r2SCAN+rVV10 with HSE06 band edges predicts that Pm-3n Nb3Pt(100) on R-3c InF3(10-14) (remark: this method failed a lab check: a barrier's change between two metals on one substrate) has an electron barrier of 1.16 eV and a hole barrier of 5.28 eV. r2SCAN+rVV10 with HSE06 band edges gives monoclinic ZrO2(11-1) with a cubic CaO(100) overlayer a valence offset (film less substrate) of 1.18 eV and a conduction offset (film less substrate) of 1.29 eV. HSE06 with spin–orbit coupling gives In0.25Ga0.75N/Al0.6875Ga0.3125N grown on GaN(10−10) (remark: this method failed a lab check: barrier for holes) a hole barrier from the first layer into the second of 0.574 eV. r²SCAN gives Mn2FeB2 (space group No. 119) a shear modulus of 153 GPa and a Young's modulus of 372 GPa. r2SCAN+rVV10 with HSE06 band edges predicts that P63mc ZnO(11-20) on C2/c BiO2(100) has a valence offset (film less substrate) of 0.594 eV and a conduction offset (film less substrate) of 0.806 eV. r2SCAN+rVV10 gives the tetragonal AlInAs2(100) [zincblende (110)]/orthorhombic Na3AgO2(110) interface a work of separation of 1.59 J/m², a shortest distance across of 1.69 Å and an interface dipole of 2.62 eV. r²SCAN predicts that the Ti3P(001) surface (space group No. 82) has a surface energy of 2.23 J/m². HSE06 with r2SCAN's spin-orbit shift predicts that ZrS2/PtSSe bilayer has a calculated lower sheet's gap of 2.11 eV and a calculated upper sheet's gap of 1.98 eV.